* AgScTe2 (No. 160): r²SCAN+rVV10 number of electrons in occupied 4d states per Ag atom 9.9, DOS-weighted average of E − E_VBM over occupied Ag 4d states -4.43 eV, number of electrons in occupied 3d states per Sc atom 1.7, DOS-weighted average of E − E_VBM over occupied Sc 3d states -2.61 eV, number of electrons in occupied 5s states per Te atom 1.8, DOS-weighted average of E − E_VBM over occupied Te 5s states -11.35 eV
* RbCrP2Se5S2 (C2): r²SCAN+rVV10 number of electrons in occupied 4p states per Rb atom 6.0, DOS-weighted average of E − E_VBM over occupied Rb 4p states -10.60 eV, number of electrons in occupied 3d states per Cr atom 4.7, DOS-weighted average of E − E_VBM over occupied Cr 3d states -1.85 eV, number of electrons in occupied 3p states per P atom 2.9, number of electrons in occupied 4p states per Se atom 4.4
* Pd2CuAg (No. 160): r2SCAN number of electrons in occupied 4d states per Pd atom 9.4, Pd 4d-band center vs. EF (occupied states) -2.44 eV, number of electrons in occupied 3d states per Cu atom 9.8, Cu 3d-band center vs. EF (occupied states) -2.08 eV, number of electrons in occupied 4d states per Ag atom 9.9, Ag 4d-band center vs. EF (occupied states) -4.53 eV
* YHfRu2 (No. 225): r2SCAN number of electrons in occupied 4d states per Y atom 2.2, Y 4d-band center vs. EF (occupied states) -2.26 eV, number of electrons in occupied 5d states per Hf atom 2.7, Hf 5d-band center vs. EF (occupied states) -2.17 eV, number of electrons in occupied 4d states per Ru atom 7.4, Ru 4d-band center vs. EF (occupied states) -1.91 eV
* SrPdZnGe2 (No. 119): r2SCAN number of electrons in occupied 4p states per Ge atom 3.4, Ge 4p-band center vs. EF (occupied states) -2.86 eV
* TiCu2P2 (No. 194): r2SCAN number of electrons in occupied 3d states per Ti atom 3.0, Ti 3d-band center vs. EF (occupied states) -2.51 eV, number of electrons in occupied 3d states per Cu atom 9.7, Cu 3d-band center vs. EF (occupied states) -3.94 eV, number of electrons in occupied 3p states per P atom 4.1, P 3p-band center vs. EF (occupied states) -4.55 eV
* Ce4B4At5 (No. 12): r²SCAN+rVV10 number of electrons in occupied 6p states per At atom 5.2, DOS-weighted average of E − E_VBM over occupied At 6p states -3.91 eV
* C20H34N4O18U2 (No. 2): r²SCAN+rVV10 number of electrons in occupied 2p states per N atom 3.3, DOS-weighted average of E − E_VBM over occupied N 2p states -5.57 eV, number of electrons in occupied 1s states per H atom 0.6, DOS-weighted average of E − E_VBM over occupied H 1s states -5.66 eV, number of electrons in occupied 6d states per U atom 1.7, DOS-weighted average of E − E_VBM over occupied U 6d states -4.60 eV
* Ag4AuAl (No. 65): r2SCAN number of electrons in occupied 4d states per Ag atom 9.8, Ag 4d-band center vs. EF (occupied states) -4.97 eV, number of electrons in occupied 5d states per Au atom 9.7, Au 5d-band center vs. EF (occupied states) -5.03 eV, number of electrons in occupied 3p states per Al atom 2.5, Al 3p-band center vs. EF (occupied states) -3.91 eV
* La4BiSe2S (No. 74): r²SCAN+rVV10 number of electrons in occupied 5d states per La atom 2.1, number of electrons in occupied 4f states per La atom 0.2, La 4f-band center vs. EF (occupied states) -2.15 eV, number of electrons in occupied 6s states per Bi atom 1.5, Bi 6s-band center vs. EF (occupied states) -10.94 eV, number of electrons in occupied 6p states per Bi atom 3.6
* Sr2LaIrO6 (C2/m): r2SCAN number of electrons in occupied 5d states per La atom 1.3, DOS-weighted average of E − E_VBM over occupied La 5d states -3.92 eV, number of electrons in occupied 4f states per La atom 0.3, DOS-weighted average of E − E_VBM over occupied La 4f states -2.88 eV, number of electrons in occupied 5d states per Ir atom 6.3, DOS-weighted average of E − E_VBM over occupied Ir 5d states -4.63 eV
* K2Pb2SeS2 (No. 12): r²SCAN+rVV10 number of electrons in occupied 3p states per K atom 6.0, DOS-weighted average of E − E_VBM over occupied K 3p states -13.75 eV, number of electrons in occupied 6s states per Pb atom 1.9, DOS-weighted average of E − E_VBM over occupied Pb 6s states -7.35 eV, number of electrons in occupied 6p states per Pb atom 1.7, number of electrons in occupied 4p states per Se atom 5.0
* Ti3MnRu2 (P4/mmm): r2SCAN number of electrons in occupied 3d states per Ti atom 2.8, Ti 3d-band center vs. EF (occupied states) -2.31 eV, number of electrons in occupied 3d states per Mn atom 5.8, Mn 3d-band center vs. EF (occupied states) -2.24 eV, number of electrons in occupied 4d states per Ru atom 7.4, Ru 4d-band center vs. EF (occupied states) -2.94 eV
* Bi4CdS7 (No. 8): r²SCAN+rVV10 number of electrons in occupied 6s states per Bi atom 2.0, DOS-weighted average of E − E_VBM over occupied Bi 6s states -10.07 eV, number of electrons in occupied 6p states per Bi atom 2.2, number of electrons in occupied 4d states per Cd atom 10, DOS-weighted average of E − E_VBM over occupied Cd 4d states -7.96 eV, number of electrons in occupied 3p states per S atom 4.7
* C10H6OS2 (No. 19): r²SCAN+rVV10 number of electrons in occupied 3p states per S atom 3.8, DOS-weighted average of E − E_VBM over occupied S 3p states -3.90 eV
* Tl3Ca2USe6 (C2/m): r²SCAN+rVV10 number of electrons in occupied 4p states per Se atom 4.7, DOS-weighted average of E − E_VBM over occupied Se 4p states -1.81 eV
* Ba2MnV2O8(OH) (P21/m): r²SCAN+U number of electrons in occupied 5p states per Ba atom 5.9, DOS-weighted average of E − E_VBM over occupied Ba 5p states -10.88 eV, number of electrons in occupied 3d states per Mn atom 4.9, DOS-weighted average of E − E_VBM over occupied Mn 3d states -3.98 eV, number of electrons in occupied 3d states per V atom 3.0, DOS-weighted average of E − E_VBM over occupied V 3d states -3.74 eV
* LiAg2US4 (No. 10): r2SCAN number of electrons in occupied 4d states per Ag atom 9.8, DOS-weighted average of E − E_VBM over occupied Ag 4d states -3.59 eV, number of electrons in occupied 6d states per U atom 2.6, number of electrons in occupied 5f states per U atom 2.9, DOS-weighted average of E − E_VBM over occupied U 5f states -1.44 eV, number of electrons in occupied 3p states per S atom 4.6
* HoPaN2Se (I4mm): r2SCAN number of electrons in occupied 5d states per Ho atom 1.6, DOS-weighted average of E − E_VBM over occupied Ho 5d states -2.63 eV, number of electrons in occupied 6d states per Pa atom 2.2, DOS-weighted average of E − E_VBM over occupied Pa 6d states -3.49 eV, number of electrons in occupied 5f states per Pa atom 1.6, DOS-weighted average of E − E_VBM over occupied Pa 5f states -1.64 eV
* EuSeO3 (No. 62): r2SCAN number of electrons in occupied 2p states per O atom 4.7, DOS-weighted average of E − E_VBM over occupied O 2p states -6.18 eV
* Ba4BiSe2 (No. 141): r²SCAN+rVV10 number of electrons in occupied 4p states per Se atom 5.4, Se 4p-band center vs. EF (occupied states) -3.65 eV
* ScFeRh4Al2 (No. 123): r2SCAN number of electrons in occupied 3d states per Sc atom 1.8, Sc 3d-band center vs. EF (occupied states) -3.17 eV, number of electrons in occupied 3d states per Fe atom 6.4, Fe 3d-band center vs. EF (occupied states) -3.99 eV, number of electrons in occupied 4d states per Rh atom 8.4, Rh 4d-band center vs. EF (occupied states) -3.13 eV
* Ba4SbAsI2 (No. 10): r²SCAN+rVV10 number of electrons in occupied 4s states per As atom 1.8, DOS-weighted average of E − E_VBM over occupied As 4s states -8.51 eV, number of electrons in occupied 4p states per As atom 5.0, DOS-weighted average of E − E_VBM over occupied As 4p states -0.55 eV, number of electrons in occupied 5p states per I atom 5.7, DOS-weighted average of E − E_VBM over occupied I 5p states -3.76 eV
* BaCaInN (No. 63): r²SCAN+rVV10 number of electrons in occupied 2p states per N atom 4.8, N 2p-band center vs. EF (occupied states) -1.16 eV
* Fe2IrGa (P4/mmm): r2SCAN number of electrons in occupied 4p states per Ga atom 2.6, Ga 4p-band center vs. EF (occupied states) -4.45 eV
* C10H14Cd2Cl4CuN4O8 (No. 2): r²SCAN+rVV10 number of electrons in occupied 3p states per Cl atom 5.7, DOS-weighted average of E − E_VBM over occupied Cl 3p states -1.96 eV
* C5H9Cl4FeN2 (No. 4): r²SCAN+rVV10 number of electrons in occupied 2p states per N atom 3.1, DOS-weighted average of E − E_VBM over occupied N 2p states -5.76 eV, number of electrons in occupied 1s states per H atom 0.7, DOS-weighted average of E − E_VBM over occupied H 1s states -5.61 eV, number of electrons in occupied 3d states per Fe atom 6.0, DOS-weighted average of E − E_VBM over occupied Fe 3d states -3.59 eV
* Y2Ir3AuGe4 (No. 115): r2SCAN number of electrons in occupied 4d states per Y atom 2.0, Y 4d-band center vs. EF (occupied states) -2.71 eV, number of electrons in occupied 5d states per Ir atom 8.1, Ir 5d-band center vs. EF (occupied states) -3.07 eV, number of electrons in occupied 5d states per Au atom 9.5, Au 5d-band center vs. EF (occupied states) -5.69 eV
* Cu5ZnGa2 (No. 139): r2SCAN number of electrons in occupied 3d states per Cu atom 9.7, Cu 3d-band center vs. EF (occupied states) -3.54 eV, number of electrons in occupied 3d states per Zn atom 10, Zn 3d-band center vs. EF (occupied states) -8.02 eV, number of electrons in occupied 4s states per Ga atom 1.4, Ga 4s-band center vs. EF (occupied states) -7.29 eV
* MAX-phase Ti2GaN: r2SCAN number of electrons in occupied 3d states per Ti atom 2.7, Ti 3d-band center vs. EF (occupied states) -2.64 eV, number of electrons in occupied 4s states per Ga atom 1.2, Ga 4s-band center vs. EF (occupied states) -6.38 eV, number of electrons in occupied 4p states per Ga atom 2.3, Ga 4p-band center vs. EF (occupied states) -3.04 eV
* Sr2ICl3 (No. 38): r²SCAN+rVV10 number of electrons in occupied 5p states per I atom 5.8, DOS-weighted average of E − E_VBM over occupied I 5p states -0.57 eV, number of electrons in occupied 3p states per Cl atom 5.8, DOS-weighted average of E − E_VBM over occupied Cl 3p states -2.13 eV
* Y3Cu2 (Cmmm): r2SCAN number of electrons in occupied 4d states per Y atom 2.1, Y 4d-band center vs. EF (occupied states) -1.52 eV, number of electrons in occupied 3d states per Cu atom 9.7, Cu 3d-band center vs. EF (occupied states) -3.45 eV